DFT results

1. tristrontium aluminate(011) surface (No. 1): DFT-r2SCAN surface energy 1.02 J/m2
2. SnPd4Sb(111) surface (No. 62): DFT-r2SCAN surface energy 0.91 J/m2
3. normal spinel dizinc stannate(110) surface: DFT-r2SCAN surface energy 1.08 J/m2
4. W2B3(114) surface (No. 44): DFT-r2SCAN surface energy 2.76 J/m2
5. In5Co2Zr4(100) surface (No. 10): DFT-r2SCAN surface energy 1.18 J/m2
6. GaCo2Fe8(001) surface (No. 12): DFT-r2SCAN surface energy 2.26 J/m2
7. InBiTe(10-10) surface (No. 164): r2SCAN+rVV10 (remark: perhaps lowered by a distortion) surface energy 0.54 J/m2
8. InCu2BSe4(110) surface (No. 82): DFT-r2SCAN surface energy 0.35 J/m2
9. magnesium metaniobate(110) surface (No. 136): DFT-r2SCAN surface energy 1.03 J/m2
10. Ti6O2N(0001) surface (No. 162): DFT-r2SCAN surface energy 2.06 J/m2
11. VFe3Si2 (C2/m), (001) surface: DFT-r2SCAN surface energy 1.82 J/m2
12. AuLaCaSi3(111) surface (No. 69): DFT-r2SCAN surface energy 0.95 J/m2
13. CoNi3Ge4 (Pm), (001) surface, no spin: DFT-PBEsol surface energy 1.68 J/m2
14. Sc2CaS4(100) surface (No. 62): DFT-r2SCAN surface energy 0.59 J/m2
15. ZrB12 (Fm-3m), (211) surface: r2SCAN+rVV10 surface energy 3.28 J/m2
16. Ag3Sb4Te8(11-20) surface (No. 166): r2SCAN+rVV10 surface energy 0.47 J/m2
17. VPbKO4(100) surface (No. 62): DFT-r2SCAN surface energy 0.31 J/m2
18. Mn2K3O8(10-11) surface (No. 166): DFT-r2SCAN surface energy 0.28 J/m2
19. HfSc4N5(010) surface (No. 71): DFT (LDA) surface energy 1.61 J/m2
20. orthorhombic perovskite strontium metaplumbate(010) surface: DFT-r2SCAN surface energy 1.05 J/m2
21. CrPrGe3(10-10) surface (No. 194): DFT-r2SCAN (remark: perhaps lowered by a distortion) surface energy 0.97 J/m2
22. Sc8Te(110) surface (No. 139): DFT-r2SCAN surface energy 0.88 J/m2
23. Ga3NbZr4(310) surface (No. 140): DFT-r2SCAN surface energy 1.97 J/m2
24. MoGdO4Cl(110) surface (No. 12): DFT-r2SCAN surface energy 0.49 J/m2
25. antiperovskite Sr3SnO (Pm-3m), (110) surface: r2SCAN+rVV10 surface energy 0.85 J/m2
26. hexagonal GaNiMn(10-12) surface (No. 194): DFT-r2SCAN surface energy 1.56 J/m2
27. Bi2Cs3Cl6F3(10-12) surface (No. 164): DFT-r2SCAN surface energy 0.15 J/m2
28. Pb3La7O2(010) surface (No. 65): DFT-r2SCAN surface energy 0.48 J/m2
29. V3Ta2C4(31-2) surface (No. 12): DFT-r2SCAN surface energy 1.96 J/m2
30. ZnMg2As2(10-12) surface (No. 156): r2SCAN+rVV10 surface energy 0.77 J/m2
31. Bi2Pd3Ba(100) surface (No. 12): DFT-r2SCAN surface energy 0.62 J/m2
32. ThBa2O4(010) surface (No. 55): DFT-r2SCAN surface energy 0.74 J/m2